HSE06 predicts that a free-standing 2D crystal of InSbSe3 (remark: doubtful) has an electron affinity of 4.49 eV. r2SCAN gives the (100) surface of SrGaN [P4/nmm] (3.8 Å film) an electron affinity of 1.50 eV.